CdMn2ZnTe4 (space group R3m) | DFT-PBE | cell volume per atom: 32.5 A^3/atom
ordered Sn$_{0.75}$Si$_{0.25}$O$_2$ (space group R$\bar{3}$, No. 148) | GW (G0W0@PBE) | theoretical minimum direct band gap: 2.674 eV
RuNiIrAl$_2$ (space group I4mm, No. 107) | MACE-MPA-0 (machine-learned potential) (remark: doubtful: it relaxed to a cell whose proportions differ from the given one's by over 8%; without LO-TO splitting) | top zone-centre optical mode: 336 cm^-1
TaGeSi (space group I4mm, No. 107), (001) in-plane biaxial strain of +0.75% | DFT-r2SCAN | electronic DOS in a window of about ±0.2 eV centered on the Fermi energy: 0.269 states/eV per atom | average band velocity magnitude at E$_F$: 8.151 10⁵ m/s
Fe$_4$N (space group P$\bar{4}$3m, No. 215) | revTPSS | electronic DOS in a window of about ±0.2 eV centered on the Fermi energy: 0.969 states/eV per atom | electron spin polarization in an energy window around E$_F$: -57.98 % | highest spin moment of any atom: 2.288 μB; vs lab value: Fe4N (Pm-3m): ordered moment = 2 μB (for Fe, face-centre site)
RbYOTe (space group Pmm2, No. 25), (001) in-plane biaxial strain of -1.5% | DFT-HSE06 | theoretical E$_g$: 0.79 eV
LuScTa2O8 (space group P2), -1.5% biaxial strain in the (001) plane | DFT-PBEsol | cell parameter a: 4.816 angstrom | lattice parameter b: 5.593 angstrom | lattice parameter c: 5.207 angstrom | mass density: 8.415 g/cm3 | average distance from each atom to its closest neighbor: 1.957 angstrom | d$_{min}$(Sc–first shell): 2.090 angstrom
AlBNP (space group P$\bar{6}$m2, No. 187), ε = +3% along [11$\bar{2}$0], all other strain components zero | PBE+D3(BJ) | theoretical minimum direct band gap: 0.487 eV
HfO$_2$, ultrathin sheet | DFT-PBE | average distance from each atom to its closest neighbor: 2.106 angstrom | thickness d from the bottommost to the topmost atom: 1.929 angstrom | cell parameter a: 3.244 angstrom | mean distance between the oxygen site and the 3 closest atoms: 2.106 angstrom
ordered W$_{0.5}$Mo$_{0.5}$Se$_2$ (space group Pmmn, No. 59), -3% [001] uniaxial strain | PBE+D3(BJ) | cell parameter a: 3.300 angstrom | lattice parameter b: 12.81 angstrom | lattice parameter c: 5.510 angstrom | mass density: 8.490 g/cm3 | average distance from each atom to its closest neighbor: 2.508 angstrom | d$_{min}$(W–first shell): 2.508 angstrom
MgZnIn$_4$O$_8$ (space group F$\bar{4}$3m, No. 216), under 9 GPa | HSE06@PBE | theoretical E$_g$: 3.30 eV
CuScSi$_2$O$_6$ (space group C2/c, No. 15) | DFT-PBE | electron band mass: 0.79 m₀